With DFT-PBEsol, we obtain for Al$_5$CoSc in P4/mmm, no. 123 (remark: without LO-TO splitting) a maximum zone-center phonon frequency (no LO-TO splitting) of 383 1/cm.
With DFT-PBEsol, we obtain for GaN$_6$Sc$_2$Y$_3$ in P3m1, no. 156 (remark: without LO-TO splitting) a maximum zone-center phonon frequency (no LO-TO splitting) of 604 1/cm.
Calculations on As$_2$CaMgRb$_2$ in P$\bar{4}$m2, no. 115 with DFT (r2SCAN) (remark: without LO-TO splitting) yield a maximum zone-center phonon frequency (no LO-TO splitting) of 251 1/cm.
With DFT (r2SCAN), we obtain for Au$_3$Bi$_2$Sn in I4/mmm, no. 139 (remark: without LO-TO splitting) a maximum zone-center phonon frequency (no LO-TO splitting) of 111 1/cm.
Calculations on Ir$_2$VW in Cmmm, no. 65 with hybrid DFT (HSE06) (remark: without LO-TO splitting) yield a maximum zone-center phonon frequency (no LO-TO splitting) of 234 1/cm.
Calculations on AlAs$_3$GaIn in Cc, no. 9 with MACE-MPA-0 (machine-learned potential) (remark: without LO-TO splitting) yield a maximum zone-center phonon frequency (no LO-TO splitting) of 331 1/cm.
With DFT (LDA), we obtain for Ba$_3$MgO in Pm$\bar{3}$m, no. 221 (-1% biaxial strain in the (001) plane) (remark: without LO-TO splitting) a maximum zone-center phonon frequency (no LO-TO splitting) of 175 1/cm.
With r²SCAN+rVV10, we obtain for H$_2$OSn$_2$ in C2/m, no. 12 (remark: without LO-TO splitting) a maximum zone-center phonon frequency (no LO-TO splitting) of 1313 1/cm.
Calculations on As$_4$Ga$_2$In$_3$Sb in R3m, no. 160 with DFT-PBEsol (remark: without LO-TO splitting) yield a maximum zone-center phonon frequency (no LO-TO splitting) of 251 1/cm.
Calculations on LiO$_4$RbW in I$\bar{4}$, no. 82 (-3.6% uniaxial strain along [001]) with DFT (r2SCAN) (remark: without LO-TO splitting) yield a maximum zone-center phonon frequency (no LO-TO splitting) of 961 1/cm.
Calculations on F$_2$TeTh in Pmmn, no. 59 (-1.6% uniaxial strain along [001]) with hybrid DFT (HSE06) (remark: without LO-TO splitting) yield a maximum zone-center phonon frequency (no LO-TO splitting) of 385 1/cm.
Calculations on Nb2MoRu in Fm-3m with vdW-DF-C09 (remark: without LO-TO splitting) yield a maximum zone-center phonon frequency (no LO-TO splitting) of 226 1/cm.
Calculations on AgInMg$_2$Se$_4$ in I$\bar{4}$2m, no. 121 with DFT-PBEsol (remark: without LO-TO splitting) yield a maximum zone-center phonon frequency (no LO-TO splitting) of 276 1/cm.
With PET-OMat-S (machine-learned potential), we obtain for Li$_9$NTe$_3$ in Pm$\bar{3}$m, no. 221 (remark: without LO-TO splitting) a maximum zone-center phonon frequency (no LO-TO splitting) of 478 1/cm.
With rVV10, we obtain for Ge$_2$InSbSe$_5$ in R3m, no. 160 (remark: doubtful: differences from other cells or methods may come from unequal k-meshes, smearings or other settings; without LO-TO splitting) a maximum zone-center phonon frequency (no LO-TO splitting) of 206 1/cm.
With SevenNet-0 (machine-learned potential), we obtain for YCuP in P-6m2 (remark: without LO-TO splitting) a maximum zone-center phonon frequency (no LO-TO splitting) of 261 1/cm.